DFT results

Task: estimate the HSE06 on r²SCAN+rVV10 geometries result for an isolated slab with 6 metal-atom layers built from bulk non-polar Pbcn HfO₂ in the (100) orientation (indexed on a 4.9 × 5.7 × 5.2 Å cell, with 1 × (O replaced by NH) on each face per 30 Å² cell) (remark: not checked against measurements).
Answer: surface formation energy (mean of both faces, relative to the crystal and free NH3 and H2O at 0 K) 2.6 J/m^2, energy with respect to the bulk monoclinic (P21/c) phase and isolated NH₃ and H₂O molecules at 0 K 880.5 meV per cation, bulk energy of the parent phase with respect to monoclinic P21/c bulk 65.5 meV per cation and ΔE_rxn of the bare slab with NH₃, evolving H₂O, per O exchanged for NH (negative if exothermic) 1.292 eV

Q: What does LDA on r²SCAN+rVV10 geometries give for an unsupported 6-cation-layer Hf₀.₅Zr₀.₅O₂ (100) slab cleaved from the antipolar Pbca phase (indexed on a 10.0 × 5.2 × 5.1 Å cell, Hf and Zr in alternate planes, 1×2 cell, bare) (remark: not checked against measurements)?
A: The surface formation energy (mean of both faces) is 2.0 J/m^2, the total energy relative to the bulk m-phase (P21/c) is 592.5 meV per cation, the bulk energy of the parent phase with respect to monoclinic P21/c bulk is 26.8 meV per cation and the abs. face-to-face vacuum-level offset is 0.00 eV.

Task: estimate the one-shot HSE06 on r²SCAN+rVV10 orbitals and geometries result for a freestanding ZrO₂ membrane with (001) faces and 12 cation layers, derived from the polar oIII polymorph (Pca2_1) (polar axis c, 1×2 cell, with 1 × (O²⁻ added on the positive face and O²⁻ taken off on the negative face) per 53 Å² cell) (remark: not checked against measurements).
Answer: surface formation energy (mean of both faces) 1.8 J/m^2, total energy relative to the bulk m-phase (P21/c) 307.3 meV per cation and bulk energy of the parent phase with respect to monoclinic P21/c bulk 62.4 meV per cation